First-principles data

[rVV10] Ac2 Te6 Tl3 Y1 in C2/m (remark: doubtful: it includes the strain energy of another functional's geometry): energy of mixing from AcTlTe2 and YTlTe2 in the R-3m structure = 8.643 meV/atom